Crystal, Symmetry, System, Theory, Remark, Formation enthalpy [eV]
Cs2TcCl4I2, I4/mmm, "point defect V_{Cs}^{0}, 36-atom cell, from the pure elements", LAK, doubtful: it includes the strain energy of another functional's geometry, 4.37
TiPd14Sn, P4/mmm, "point defect Ti_{Pd}^{0} (site 3 of 5), 32-atom cell, from the pure elements", PET-OMat-S (machine-learned potential), -, -2.37
Cs2LiMnH6, P-3, "point defect Mn_{i}^{0}, 30-atom cell, from the pure elements", r2SCAN, -, 2.10
MgFe6Ge6, P6/mmm, "point defect Fe_{Ge}^{0} (site 2 of 3), 39-atom cell, from the pure elements", LDA, doubtful: it includes the strain energy of another functional's geometry, 0.98
W3MoS5Te3, Pm, "point defect V_{S}^{0} (site 5 of 5), 24-atom cell, from the pure elements", rVV10, -, 3.63
FeNiZn2, P4mm, "point defect Ni_{Zn}^{0} (next to 4 Fe and 8 Zn), 32-atom cell, from the pure elements", MACE-MPA-0 (machine-learned potential), -, -0.31
La2Pt3InGe4, P-4m2, "point defect La_{Pt}^{0} (4-fold site), 30-atom cell, from the pure elements", optB88-vdW, doubtful: it includes the strain energy of another functional's geometry, 2.73
Tl2ZnSiTe4, I-42m, "point defect V_{Tl}^{0}, 32-atom cell, from the pure elements", WC, doubtful: it includes the strain energy of another functional's geometry, 1.16
V6IrAu, Pm-3, "point defect Au_{V}^{0}, 32-atom cell, from the pure elements", r²SCAN+SOC, -, 0.98
AuBiOS, Cmme, "point defect H_{i}^{0}, 32-atom cell, from the pure elements", LDA, doubtful: it includes the strain energy of another functional's geometry, 0.87
Ga4P3As, Pm, "point defect V_{P}^{0} (site 4 of 6), 32-atom cell, from the pure elements", r2SCAN, -, 3.63
SrAg2GaGe, I4mm, "point defect V_{Ag}^{0}, 25-atom cell, from the pure elements", HSE06, doubtful: it includes the strain energy of another functional's geometry, 0.97